Calculated properties

## monoclinic YSc3AlN5 in Cm
LDA results
remark: doubtful: it includes the strain energy of another functional's geometry
formation energy: -2.1 eV per atom

## (010) orthorhombic SnSi2 surface in Imm2, 18.4 Å thick hydrogen-passivated film
GGA-PBEsol results
calculated band gap: 0.4 eV

## (100) tetragonal CaLi2 surface in I4/mmm, thickness t = 13.3 Å
PW91 results
work function: 2.8 eV

## (110) tetragonal RhCuAl2 surface in P4/mmm, thickness t = 8.4 Å
GGA-PBEsol results
mean distance to the nearest neighbour: 2.533 Å
distance between the film's outermost nuclei: 6.453 Å
shortest distance between two atoms: 2.471 Å

## CdI2-type ferrous bromide in P-3m1, isolated sheet, layer count 5
r²SCAN results
density of states within about 0.2 eV of the Fermi level: 0.816 states/eV per atom
spin polarisation near the Fermi level: -100 %
largest spin moment on one atom: 3.577 μB

## monoclinic ordered In0.75Ga0.25Se in P2_1/m
HSE06@PBE results
calculated band gap: 1.0 eV

## WMoSe3Te in P3m1
r²SCAN+rVV10 results
calculated widest gap near the Fermi level: 0.748 eV
calculated gap between filled and empty levels: 0.748 eV

## In2TeSe in P63mc, sheet, 1 layer
rev-vdW-DF2 results
formation energy: -0.3 eV per atom

## HfSSe, neutral selenium vacancy (V_Se) in a sheet, simulation box of 36 atoms
PW91 results
largest spin moment on one atom: 0.000 μB

## rhombohedral BiRuO3 in R3c
GGA-PBE results
formation energy: -0.9 eV per atom

## (100) tetragonal WTaO4 surface in P-42_1m, thickness t = 5.0 Å
r²SCAN results
work function: 5.2 eV

## zinc-blende gallium(III) phosphide in F-43m
rSCAN results
remark: doubtful: it includes the strain energy of another functional's geometry
formation energy: -0.5 eV per atom
lab value: formation enthalpy = -24.8 kcal/mol (sphalerite, 298 K, from cell with red phosphorus, emf)